With HSE06-D3(BJ)//r2SCAN+rVV10, we obtain for the ligand transfer F* + GeCl4 → Cl* + GeFCl3, which hands Cl to a top Al atom (originally bonded to 4 F and 2 O) on amorphous AlOF (a-AlOF) (simulation cell with a 1.39 nm² cross-section parallel to the surface) (remark: r2SCAN+rVV10 missed its lab check on barriers; one site of one small amorphous model; the starting site has a lower form) an intrinsic barrier from the adsorbed state of 1.01 eV, a ΔETS (relative to the separated reactants) of 0.39 eV, a reverse activation energy from the adsorbed products of 1.03 eV and an overall activation barrier including product desorption (maximum energy increase from any state to a subsequent one) of 1.01 eV. Calculations on the ligand transfer F* + SiCl4 → Cl* + SiFCl3, which hands Cl to a top Al atom (originally bonded to 5 F) on five-coordinate site of α-AlF3(01-12) (simulation cell with a 1.92 nm² cross-section parallel to the surface) with RPBE//r2SCAN+rVV10 (remark: r2SCAN+rVV10 missed its lab check on barriers) yield an intrinsic barrier from the adsorbed state of 0.83 eV, a ΔETS (relative to the separated reactants) of 1.22 eV and a reverse activation energy from the adsorbed products of 0.27 eV. Calculations on the reaction SiH2CH3* + H* → SiH2* + CH4(g) (elimination from an adsorbed fragment; the group's CH3 leaves with the other site's H) at the two atoms of one dimer (Ge-SiH2CH3 and Ge-H) on H-terminated Ge(001)-(2×1) except at the reaction site (cell cross-section 2.56 nm² parallel to the surface) with HSE06-D3(BJ)//r2SCAN+rVV10 (remark: not checked against measurements) yield an energy barrier measured from the start of the path of 2.52 eV. Calculations on the etch step (*CH2)2(*O)SiF + H2O(g) → (*CH2)2SiF(OH) + *OH (H2O breaking the Si-O back bond; CH2 in place of two of the site's O neighbours) on α-cristobalite SiO2(101) surface with 4.9 single silanols/nm² (computational cell spanning 1.63 nm² in the surface plane) with r2SCAN+rVV10 (remark: this method missed its lab check on barriers) yield a ΔE‡ relative to the adsorbed reactants of 1.86 eV, a ΔETS vs. isolated reactants of 1.15 eV and a reverse barrier of 0.88 eV. Calculations on the reaction SiH4 → SiH3* + H* (dissociative adsorption) on bare α-Al2O3(0001) (calculated in a cell of 1.37 square nanometers) with r2SCAN+rVV10 (remark: this method missed its lab check on barriers; other bonds change too) yield a barrier height ΔE‡ referenced to the adsorbed reactant state of 0.29 eV, a ΔETS (vs. separated reactants) of -0.26 eV and a reverse barrier of 1.87 eV. Calculations on the reaction AsH3(g) + CH3* → AsH2* + CH4(g) (exchange with a surface group; the molecule's H atom bonds to the surface group's C atom, and the rest of the molecule stays on the surface) at a surface Al atom on otherwise clean AlSb(110) (a neighbouring Sb bears H, 1.61 nm² cell) with ωB97M-V//r2SCAN+rVV10 (remark: not checked against measurements) yield a forward reaction barrier from the adsorbed state of 1.24 eV, an energy of the transition state above the separated reactants of 0.33 eV and a reverse activation energy from the adsorbed products of 1.37 eV. With HSE06-D3(BJ)//r2SCAN+rVV10, we obtain for the etch step (*N)2(*NH)Si(CH3) + HF(g) → (*N)2(*NH)SiF + CH4(g) (HF replacing CH3) on NH2/NH-terminated β-Si3N4(0001) (6.0 NH2/nm², 6.0 NH/nm²) (computational cell spanning 1.50 nm² in the surface plane) (remark: r2SCAN+rVV10 missed its lab check on barriers; a higher saddle may lie on the way) a ΔE‡ relative to the adsorbed reactants of 2.23 eV, a ΔETS vs. isolated reactants of 1.51 eV and a reverse activation energy relative to the adsorbed products of 3.34 eV. With HSE06-D3(BJ)//r2SCAN+rVV10, we obtain for the etch step *AsH2 + *AsH → *As + AsH3(g) (AsH3 forming from AsH2 and a neighbouring AsH; once the site has reacted with 3 HCl) on bare GaAs(110) (1.35 nm² cell) (remark: not checked against measurements; the initial surface may have a lower form) a forward barrier height ΔE‡ of 1.74 eV. Calculations on the reaction SiH2Cl* → SiH2* + Cl* (decomposition of an adsorbed fragment; the group's Cl moves to a surface Si atom that is three or more bonds from its site, and its Si atom bonds to a surface Si atom that is two bonds from its site) at the two atoms of one dimer (Si-SiH2Cl and Si-Cl) on otherwise clean Si(001)-2×1 with in-plane strain ε∥ = +1.5% (cell cross-section 2.44 nm² parallel to the surface) with rev-vdW-DF2//r2SCAN+rVV10 (remark: r2SCAN+rVV10 missed its lab check on barriers; a state with two lone dangling bonds may have a lower, spin-polarized form; the reference surface relaxed to a lower form) yield an E_act of 0.58 eV and a reverse barrier of 0.89 eV. With RPBE//r2SCAN+rVV10, we obtain for the reaction O-H* + SiH3(NiPr2) → O-SiH3* + HNiPr2 (first ligand exchange) on TiN(111), with a full layer of O in the places of the next N, and H on one O in three (cell cross-section 0.93 nm² parallel to the surface) (remark: r2SCAN+rVV10 missed its lab check on barriers) a forward reaction barrier from the adsorbed state of 0.77 eV, an energy of the transition state above the separated reactants of 1.15 eV, a reverse activation barrier with an intermediate as starting state of 1.19 eV and an effective energy barrier including the desorption step (largest climb from any state to any later state) of 1.15 eV. Calculations on the reaction Nb-O + CH3OH → Nb-OCH3 + H-O of one molecule with one Nb-O bond in Nb2O5 in non-crystalline form (single typical site: bond length 2.05 Å, Nb under attack with 7 O neighbors, departing O with 2 Nb neighbors and a bond angle of 110°) with rev-vdW-DF2 on r2SCAN+rVV10 geometries (remark: barely checked against measurements; a learned potential made the glass; other bonds change too; probably about 0.2 eV too low, to judge by coupled cluster on molecules; the search is unsure in glasses with a metal; includes the molecule's move from another atom, where it may react more easily; the attacked bond doesn't fully break) yield an activation energy relative to the molecule's lowest-energy state next to the bond of 1.31 eV. Calculations on the reaction O-H* + Sn(NMe2)4 → O-Sn(NMe2)3* + HNMe2 (first ligand exchange) on hydroxylated monoclinic ZrO2(-111), with 4.5 bridging OH per nm² (calculated in a cell of 1.33 square nanometers) with RPBE//r2SCAN+rVV10 (remark: r2SCAN+rVV10 missed its lab check on barriers) yield a barrier height ΔE‡ referenced to the adsorbed reactant state of 0.37 eV, a ΔETS (vs. separated reactants) of 1.24 eV and a reverse activation energy relative to the adsorbed products of 0.30 eV. Calculations on the etch step *GaF + HF(g) → *GaF-F + H (on 1 N) (HF splitting its H-F bond) on GaN(10-10) with each surface Ga terminated by one F and each surface N by one H (computational cell spanning 0.99 nm² in the surface plane) with RPBE//r2SCAN+rVV10 (remark: not checked against measurements; a higher saddle may lie on the way; the saddle covers only a later part of the step) yield a ΔE‡ relative to the adsorbed reactants of 2.13 eV and a ΔETS vs. isolated reactants of 1.93 eV. Calculations on the reaction Si-CH3 + HBr → Si-Br + CH4 of one molecule with one Si-CH3 bond in organosilica glass (SiCOH) with equimolar CH3 and Si (model composition Si22C22O33H66) (reaction at the bond whose TS lies lowest of those examined) with PBE0-D3(BJ) on r2SCAN+rVV10 geometries (remark: barely checked against measurements; the glass is a bond-switching model; probably about 0.2 eV too low, to judge by coupled cluster on molecules) yield an activation energy relative to the molecule's lowest-energy state next to the bond of 1.38 eV. With rev-vdW-DF2//r2SCAN+rVV10, we obtain for the reaction H2O(g) + Cl* → OH* + HCl(g) (exchange with a surface group; the molecule's H atom bonds to the surface group's Cl atom, and the rest of the molecule stays on the surface) at a surface Al atom on otherwise bare AlN(10-10) (H bonded to a neighbouring N, A = 1.23 nm² per cell) (remark: not checked against measurements; a barrierless path may exist; the saddle may be that of another motion) a forward reaction barrier from the adsorbed state of 0.24 eV, an energy of the transition state above the separated reactants of 0.24 eV, a reverse activation energy from the adsorbed products of 0.37 eV and an effective energy barrier including the desorption step (largest climb from any state to any later state) of 0.72 eV. With r2SCAN on r2SCAN+rVV10 geometries, we obtain for the reaction Ti-O + H2 → Ti-H + H-O of one molecule with one Ti-O bond in SrTiO3 in non-crystalline form (one scissile bond (1.98 Å, chosen for a low TS), attacked Ti center bound to 5 O, leaving-group O to 3 Ti and 1 Sr at 96°, 107° and 156° to the scissile bond) (remark: barely checked against measurements; a learned potential made the glass; other bonds change too; probably about 0.2 eV too low, to judge by coupled cluster on molecules; the search is unsure in glasses with a metal; reducing the cations instead may be far more favourable; includes the molecule's move from another atom, where it may react more easily; the attacked bond doesn't fully break) an activation energy relative to the molecule's lowest-energy state next to the bond of 0.43 eV. With RPBE//r2SCAN+rVV10, we obtain for the reaction O-H* + O-Ti(OtBu)3* → (O)2Ti(OtBu)2* + tBuOH (later ligand exchange; following O-H* + Ti(OtBu)4 → O-Ti(OtBu)3* + tBuOH; the grafted Ti is bonded to one O and one OH of the surface) on hydroxylated anatase TiO2(001) surface with a terminal OH density of 4.7 nm⁻² (cell cross-section 1.28 nm² parallel to the surface) (remark: r2SCAN+rVV10 missed its lab check on barriers) an E_act of 0.25 eV and a reverse activation energy from the adsorbed products of 0.06 eV. With r2SCAN on r2SCAN+rVV10 geometries, we obtain for the reaction Si-O + CH3OH → Si-OCH3 + H-O of one molecule with one Si-O bond in HfSiO4 in non-crystalline form (at one 1.59 Å bond selected for low product energy, attacked Si coordinated by 4 O, leaving O by 1 Si and 1 Hf, Si–O–Hf angle 103°) (remark: barely checked against measurements; a learned potential made the glass; other bonds change too; probably about 0.2 eV too low, to judge by coupled cluster on molecules; the search is unsure in glasses with a metal; includes the molecule's move from another atom, where it may react more easily; leaves out any barrier to the bond's final parting) an activation energy relative to the molecule's lowest-energy state next to the bond of 0.58 eV. With HSE06-D3(BJ)//r2SCAN+rVV10, we obtain for the ligand transfer F* + Si(CH3)4 → CH3* + SiF(CH3)3, which hands CH3 to a top Y atom (originally bonded to 3 O and 3 F) on fluorinated (111) surface of cubic bixbyite Y2O3, 3.1 F atoms/nm² (simulation cell with a 1.94 nm² cross-section parallel to the surface) (remark: r2SCAN+rVV10 missed its lab check on barriers; the reagent may bind far more strongly at the surface's O) an intrinsic barrier from the adsorbed state of 2.84 eV and an overall activation barrier including product desorption (maximum energy increase from any state to a subsequent one) of 2.84 eV. Calculations on the etch step (*Ge)2(*SiH)Ge• + HCl(g) → (*Ge)2(*SiH)GeCl + H(g) (the dangling bond taking Cl from HCl) on H-terminated Si0.5Ge0.5(100)-(2×1) with one H per dimer atom (computational cell spanning 1.22 nm² in the surface plane) with rev-vdW-DF2//r2SCAN+rVV10 (remark: r2SCAN+rVV10 missed its lab check on barriers; one random arrangement of the alloy; semilocal DFT tends to lower or remove radicals' barriers) yield a ΔE‡ relative to the adsorbed reactants of 1.08 eV, a ΔETS vs. isolated reactants of 0.85 eV, a reverse activation energy relative to the adsorbed products of -0.01 eV and an overall Ea (max. rise from any state to a later one, incl. desorption) of 1.14 eV. Calculations on the reaction Sn (second layer) + Ge (top layer) → Sn (top layer) + Ge (second layer) (direct exchange between the top two layers; the two bonded atoms swap places directly, with no adatom or vacancy to help) on Ge(001) surface with a 2×1 surface unit cell and H termination (cell cross-section 2.56 nm² parallel to the surface) with RPBE//r2SCAN+rVV10 (remark: not checked against measurements) yield a ΔE‡ (largest minimum-to-saddle-point energy rise) of 2.15 eV and a reverse barrier (largest rise from a minimum to a saddle) of 2.17 eV. With r2SCAN+rVV10, we obtain for the reaction La-O + NH3 → La-NH2 + H-O of one molecule with one La-O bond in La2Hf2O7 in non-crystalline form (at a representative 2.55 Å La–O bond, with the attacked La coordinated by 8 O, and the leaving O by 1 Hf and 3 La at 101°, 111° and 115° to that bond) (remark: barely checked against measurements; a learned potential made the glass; other bonds change too; probably about 0.2 eV too low, to judge by coupled cluster on molecules; the search is unsure in glasses with a metal; the attacked bond doesn't fully break; a higher saddle may lie on the way) an activation energy relative to the molecule's lowest-energy state next to the bond of 0.15 eV. Calculations on the etch step (*NH)2(*O)SiF + H2O(g) → (*NH)2SiF(OH) + *OH (H2O breaking the Si-O back bond) on Si2N2O (amorphous, surface groups per nm²: 1.7 NH2, 3.4 OH, 3.4 NH) (at the Si initially coordinated to one F (1.59 Å), one O (1.64 Å) and two N (1.69, 1.71 Å), cleavage of its 1.64 Å bond, 1.18 nm² surface cell) with r2SCAN+rVV10 (remark: this method missed its lab check on barriers; a lower path may exist; its edge-sharing tetrahedra may be unusually reactive; one patch of a glass that a learned potential made; one site of one small amorphous model; the surface is metastable, as it has a lower form) yield a ΔE‡ relative to the adsorbed reactants of 1.95 eV, a ΔETS vs. isolated reactants of 1.37 eV and a reverse barrier of 1.97 eV. Calculations on the reaction GeH4(g) → GeH3* + H* (dissociative adsorption; GeH3 goes to the C atom and H to the Si atom) at two bonded surface atoms (bare Si and bare C) on otherwise H-covered 4H-SiC(11-20) (1.07 nm² cell) with RPBE//r2SCAN+rVV10 (remark: r2SCAN+rVV10 missed its lab check on barriers) yield a barrier height ΔE‡ referenced to the adsorbed reactant state of 0.34 eV, a ΔETS (vs. separated reactants) of 0.47 eV, a reverse barrier of 2.06 eV and an overall reaction barrier, taken as the largest uphill energy difference from any earlier to any later state of 0.47 eV.